Simulation summary

We ran LAK on PbCdHgSeTe2 in Cm (remark: doubtful: it includes the strain energy of another functional's geometry) and found that its energy of mixing from PbCd2SeTe2 and PbHg2SeTe2 in the Cm structure is 1.099 meV/atom.